Within rev-vdW-DF2, adsorbed PF2 on Al/Rh-terminated RhAl(110) is found to have a smallest bond length between P of the adsorbate and Rh of the surface of 2.25 Å, a smallest bond length between P of the adsorbate and Al of the surface of 2.88 Å and a d_F–P of the adsorbed species of 1.61 Å.

PF on Rh(111) was studied in rev-vdW-DF2, where its smallest bond length between P of the adsorbate and Rh of the surface equals 2.20 Å and its d_F–P of the adsorbed species equals 1.59 Å.

Within rev-vdW-DF2, PH3 adsorbed on RhSi(011) (MnP type, b < a < c setting) with Si termination is found to have a smallest bond length between P of the adsorbate and Rh of the surface of 2.32 Å and a maximum P-H bond length within the adsorbate of 1.43 Å.